| Compound | Case | Theory | d(Si–Si) for the bond to the leaving group [Å] | Internuclear separation R(Si–F) of the new bond [Å] | new bond–leaving group bond angle [degrees] |
|---|---|---|---|---|---|
| second intermediate in the aqueous cleavage of the Si-Si bond of Si(SiH3)(SnH3)(OH)-SiH3 (a cluster model of SiGeSn) by F⁻ | 3 further explicit waters, etchant at 1 mol/L, associative path; at this point: with the bond broken and a new group on the center | B3LYP-D4/C-PCM | 4.091 | 1.647 | 104 |